Simulation summary

| Crystal | Space group | Method | Remark | Result |
|---|---|---|---|---|
| LaBiO2Se | P21/m | PBEsol | - | θ_D from elastic constants 200.6 K |
| intermetallic Cr2IrAu5 | I4/mmm | PBEsol | - | minimum optical phonon frequency ω_min at the Γ point (imaginary modes negative) 58.44 cm-1 |
| KRb3BrCl3F4 | Amm2 | r2SCAN | - | formation energy from the elements -2.01 eV atom⁻¹ |
| RaSrMgMoO6 | F-43m | LDA+U | - | average high-frequency dielectric constant 4.756; polarization-averaged long-wavelength refractive index 2.181; linear birefringence (e-ray index minus o-ray index) 0.000 |
| intermetallic TiMo2Pt | Ama2 | PET-MAD-S 1.6 (machine-learned potential) | - | V/N 15.5 Å³/atom |
| TaMoCo2 | Cmmm | PBEsol | - | density of electronic states g(E) within roughly 0.2 eV on either side of the Fermi level 0.940 states/eV per atom; average Fermi velocity 3.944 10⁵ m/s; G_Hill 83.69 GPa; VRH Young's modulus 226.9 GPa; Hill-averaged Poisson ratio 0.355; polycrystalline longitudinal sound velocity 5.451 km s⁻¹ |
| SrSe | R3m | PBEsol | without LO-TO splitting | maximum zone-center phonon frequency (no LO-TO splitting) 175 cm-1 |
| strontium calcium ruthenium nitride (Sr3CaRuN4) | P1 | PBEsol | doubtful: the cell and its end members may not have kept one structure | Ca4RuN4–Sr4RuN4 mixing energy (P-1 endmembers as reference) 11.38 meV/atom |